Simulation summary

Calculations on monoclinic Ge1 Rh4 Sb3 in Pm with DFT (r2SCAN) yield a computed band gap with spin-orbit coupling of 0.00 eV.

With hybrid DFT (HSE06), we obtain for rhombohedral Ag1 In1 Se1 Te1 in R3m a computed band gap with spin-orbit coupling of 0.00 eV.

Calculations on monoclinic Au2 Ba1 H6 K1 in C2/c with DFT (r2SCAN) yield a computed band gap with spin-orbit coupling of 0.00 eV.

Calculations on monoclinic C1 S5 Ta4 in C2/m with hybrid DFT (HSE06) yield a computed band gap with spin-orbit coupling of 0.00 eV.

With DFT (r2SCAN), we obtain for tetragonal As4 Ir3 Ni1 Sr2 in P-4m2 a computed band gap with spin-orbit coupling of 0.00 eV.

With hybrid DFT (HSE06), we obtain for AgTeCl in C2/m a computed band gap with spin-orbit coupling of 0.00 eV.

Calculations on hexagonal Pt1 Si1 in P63/mmc with DFT (r2SCAN) yield a computed band gap with spin-orbit coupling of 0.00 eV. Experiment gives Pt1 Si1 (B31, Pnma) a band gap of 0 eV (a metal, no gap).

With DFT (r2SCAN), we obtain for tetragonal Au4 Cu1 Y5 in P4/mmm a computed band gap with spin-orbit coupling of 0.00 eV.